First-principles data

cubic AlMo3 (Pm-3n, #223), hydrogen interstitial, another low site, H next to 4 Mo, 1.75 Å from the nearest ideal Mo site by r2SCAN+rVV10 on rescaled r2SCAN geometries (remark: not checked against measurements) -> ZPE-uncorrected site energy measured from the r2SCAN-preferred hydrogen site (coordination of 3 Mo and 1 Al) 0.06 eV